First-principles data

GeRuTe (P2₁/c, no. 14) was studied in DFT (r2SCAN), where its effective mass of holes at 13° to the ab-plane normal equals 0.40 mₑ, its b-axis hole effective mass equals 0.42 mₑ and its hole effective mass at 13 degrees from the crystallographic a direction equals 0.51 mₑ.
Within r²SCAN+U, CrO₁₂SbSe₄ (P2₁/c, no. 14) is found to have a maximum spin moment within an atomic sphere of 2.42 Bohr magnetons, an avg. spin splitting (VBM − 1 eV to VBM) of 0.006 eV, an average spin splitting in the lowest 1 eV of unoccupied states of 0.045 eV and a total energy of the lowest non-AM ordering minus that of the lowest AM ordering of 0.0 meV per magnetic atom.
Within DFT (r2SCAN), AtO₆RaSc (P312, no. 149) is found to have a nearest-neighbour bond length d(At–O) of 2.00 Å, a nearest-neighbour bond length d(Sc–O) of 2.12 Å and a nearest-neighbour bond length d(Ra–O) of 2.80 Å.
Within DFT (r2SCAN), AuRu₂Ta (P4/mmm, no. 123) is found to have a density of states at the Fermi level of 0.51 per eV per atom.